Calculated properties

crystal  space group  case  functional  result
Ba3Cu2Sc2O5S2  I4/mmm  electrons  HSE06 + spin-orbit coupling  Seebeck coefficient at 300 K (doping 1e+18 per cm³) -408 μV/K; Seebeck coefficient at 300 K (doping 1e+19 per cm³) -216 μV/K; Seebeck coefficient at 300 K (doping 1e+20 per cm³) -65 μV/K
BaRuTeO6  P312  at 600 K  r2SCAN meta-GGA  frequency below which heat is carried in 100 nm grains (50%) 67 cm-1; frequency below which heat is carried in 100 nm grains (90%) 260 cm-1
orthorhombic CuFeO(PO4)  Pnma  -  r²SCAN+U  highest phonon frequency 1162 cm-1; highest longitudinal phonon frequency at gamma 1162 cm-1; mean phonon frequency 448 cm-1; Debye temperature of the mean phonon frequency 860 K; widest phonon gap 320 cm-1; zero point energy 83.3 meV/atom
monoclinic Ba2GeAs2  P21/c  600 K  r²SCAN+rVV10  cubic forces at classical thermal displacements percent of harmonic 28; four phonon percent of heat carrying phonons scattering 9; tunnelling percent of conductivity 18